Calculated properties

diamond-cubic Ge, Geᵢ, at the measured lattice, charge +1, spin 1/2, about Cs symmetry, nucleus: Ge with 4 Ge at 2.43 to 2.50 Å, 3.63 Å from the atom with the most spin; r2SCAN on HSE06 geometries (remark: this charge is never the stable one); atomic spin population (Voronoi partitioning) 0.065 electrons
wurtzite AlN with Si on 8.33% of the cation sites and C on 8.33% of the anion sites, stress-free, one quasi-random Al44Si4C4N44 cell; r2SCAN (remark: the same calculation in r2SCAN+rVV10 missed its lab check); piezoelectric coupling coefficient kt^2 6.3 %
β-Si₃N₄, B_Si, q = -1, defect density 1×10²⁰ cm⁻³, without phonon-carrier scattering, orientational average; HSE06 (partly with r2SCAN force constants) + T-matrix and Boltzmann transport (remark: the same calculation in r2SCAN missed its lab check on dopants that give free carriers; this method makes the pure crystal's conductivity far too high); κ_lat at 300 K with the defects modeled as pure mass disorder 181 W/mK
clean copper (111) versus OH-terminated amorphous SiO₂ (4.1 OH/nm²), initial uptake of HfCl4 after the inhibitor trimethoxy(propyl)silane (100 Pa; a full layer wherever it stays), under 10 Pa of precursor; transition-state theory on r2SCAN+rVV10 (no better than guessing on published processes) (remark: this method missed its lab check on sticking probabilities; first steps on ideal surfaces, not a film's selectivity; one patch of a glass that a learned potential made; the limits are for a further step that takes 1 s or no time; the slab has a lower form; this approach missed its lab check on selectivity); lower limit of log_10[R_uptake(Cu(111))/R_uptake(SiO₂)] at 150 °C -3.0; lower limit of log_10[R_uptake(Cu(111))/R_uptake(SiO₂)] at 250 °C -5.5; lower limit of log_10[R_uptake(Cu(111))/R_uptake(SiO₂)] at 350 °C -7.1; upper end of the range of log10(rate on Cu(111) / rate on SiO₂) for uptake at 150 °C 0.0; upper end of the range of log10(rate on Cu(111) / rate on SiO₂) for uptake at 250 °C 0.0; upper end of the range of log10(rate on Cu(111) / rate on SiO₂) for uptake at 350 °C 0.0
SH on Se's site in free-standing monolayer 2H-MoSe2; HSE06 (remark: such sites, shapes and spins missed their lab check); spin magnetic moment per supercell, charge state +1 0.0 μB; spin magnetic moment per supercell, charge state 0 1 μB
the aqueous reaction CH3C(O)OOH + SiH3(GeH3) → CH3COOH + SiH3(OGeH3), undissociated molecules at 1 mol/L in pure water, no explicit solvent; PBE0-D3(BJ)/SMD//B3LYP-D4 (remark: checked against only a few measurements); ΔG of reaction (25 °C) -406.8 kJ/mol
the second transition state in the aqueous cleavage of the Si-O bond of Si(OCH3)2(CH=CH2)-OCH3 by acid hydrolysis with H3O⁺, 3 further explicit waters, etchant at 1 mol/L, associative path; at this point: Si-O breaks and H transfer; ωB97M-V/SMD//B3LYP-D4; Wiberg bond order (WBO) of the silicon–oxygen bond to the leaving group 0.18; IAO charge on the central Si atom 1.77 e; IAO charge on the leaving O -0.58 e
gas-phase dissociation Mo(SiMe3)F5 → Mo(SiMe3)F4 + F; B2GP-PLYP-D3(BJ)//ωB97X-D3(BJ) (remark: not checked against measurements; the neutral has a lower form); BDE at 0 K 3.61 eV
the reaction MoO2I2* → MoO2I* + I* on Si-terminated tetragonal MoSi2(112); RPBE//rev-vdW-DF2 (remark: the surface itself rearranges; the barrier may be too low, as DFT didn't follow the whole path; the top lies below the separated reactants or products); forward activation barrier from the adsorbed reactant -0.02 eV
polar orthorhombic HfO₂ (space group 29) with a cation-site Ce fraction of 6.25%, (111) film, equibiaxial strain +3%, one SQS realization, cell contents Hf₃₀Ce₂O₆₄; r2SCAN+rVV10; mean Z* of Ce 5.39 e; mean Z* of Hf 5.23 e; mean Z* of O -2.62 e
amorphous SiO₂ bearing 4.1 fluorine atoms per square nanometer, reaction F* + aniline → NHPh* + HF, in-plane cell area 1.45 nm²; rev-vdW-DF2//r2SCAN+rVV10 (remark: r2SCAN+rVV10 missed its lab check on barriers; one patch of a glass that a learned potential made; the slab has a lower form); barrier height measured from the adsorbed state 1.35 eV; apparent activation energy relative to the separated reactants 0.76 eV
Nb substituting for W in free-standing monolayer 2H-WTe₂; r2SCAN+rVV10 (remark: depends on the cell's size; such values missed their lab check); acceptor ionization energy (0/-) 0.36 eV; (0/-) acceptor level below the conduction band 0.82 eV; vacuum-aligned ε(0/-1) -4.52 eV
defect complex of an oxygen vacancy and an added hydrogen atom near the a-HfO₂/a-InGa₃Zn₂O₈ heterointerface, distance from interface 1 into the amorphous HfO₂: 5.8 Å; HSE06 (remark: one site in one model; a lower structure may be missing; the passivant doesn't stay bonded at the defect; not checked against measurements); passivation reaction energy at the midgap Fermi level of amorphous InGa₃Zn₂O₈, chemical potential set by H₂ molecules (negative if exothermic) -2.05 eV
amorphous oxide with a metal composition of In:Ga:Zn = 2:1:2, O atom (bonded to 4 In; 2.57 Å from the defect) at interstitial H (charge -1; as H on metal; nearest metals Ga at 1.7 Å, In at 1.9 Å, In at 3.0 Å, Ga at 3.0 Å and In at 3.2 Å); LAK on r2SCAN geometries (remark: such values missed their lab check; a learned potential made the glass; usually not the lowest form at this charge); ¹⁷O quadrupole coupling C_Q (eQV_zz/h) -1.80 MHz
a-InGaZnO₄ model prepared by cooling at 270 K/ps, Ga atom (bonded to 4 O; 2.34 Å from the defect) at interstitial H (charge -1; as a hydroxyl; nearest metals Ga at 2.3 Å, Ga at 2.8 Å, In at 3.3 Å, In at 3.3 Å and In at 3.6 Å); r2SCAN (remark: such values missed their lab check; a learned potential made the glass; metals trap two of the electrons, and in HSE06 such forms are almost never as stable as charge +1); quadrupole interaction constant C_Q of the ⁷¹Ga nucleus 14.7 MHz; asymmetry parameter of the nuclear quadrupole interaction 0.63
Sr₃Al₂Sn₂ in No. 71, r2SCAN-optimized geometry with lattice parameters a < b < c; r2SCAN + Boltzmann transport with a constant mean free path (remark: not checked against measurements); orbital magnetoresistance with the field perpendicular to the current (three-axis average, field × mean free path = 100 T nm) 0.64 %; orbital magnetoresistance with the field perpendicular to the current (three-axis average, field × mean free path = 1000 T nm) 33 %; orbital contribution to the longitudinal magnetoresistance at Bλ = 100 T nm, averaged over x, y and z 0.25 %; orbital contribution to the longitudinal magnetoresistance at Bλ = 1000 T nm, averaged over x, y and z 9.8 %